Calculated properties

[HSE06] In4AuPdSr2 (#38), (010) facet, 9.1 Å film: WF = 3.49 eV
[r2SCAN+rVV10] 4Hb-tantalum(IV) sulfide (#194), Ni_Ta center (site 1 of 2), 8.33% Ni: unit-cell parameter a = 3.355 Å, lattice parameter c = 23.94 Å, doped-site bond distance d_avg, averaged over the 6 nearest neighbours = 2.410 Å, relative change in volume per atom = 0.791 %
[rVV10] CoAsO4 (C2/m), sheet, 4 layers: effective mass of electrons = 0.82 mₑ
[rVV10] YPSe4 (#2): E_form = -0.80 eV atom⁻¹
[PBEsol] InCoIrHf (#216): lowest zone-center optical phonon frequency (negative if imaginary) = 147.9 cm⁻¹
[PBEsol] Cu2BaSi (#59), (100) facet, 12.5 Å film (remark: doubtful): density of states within about 0.2 eV of the Fermi energy = 0.393 states/eV per atom
[PET-MAD-S 1.6 (machine-learned potential)] In3Cu2Au3Pd (#189): E_form = -0.15 eV atom⁻¹
[r2SCAN+rVV10] Cr2TiTe2S4 (#8): total magnetic moment per atom = 0.55 Bohr magnetons per atom